Calculated properties

- LiIr3 [Imm2]: TASK (remark: not checked against measurements) ρ₀λ product along a (constant mean free path approximation) 5.50 ×10⁻¹⁶ Ω m², (ρ₀λ)_b, constant mean free path 11.1 ×10⁻¹⁶ Ω m², (ρ₀λ)_c, constant mean free path 8.58 ×10⁻¹⁶ Ω m², (ρ₀λ)_avg, average over transport directions, constant mean free path 7.72 ×10⁻¹⁶ Ω m²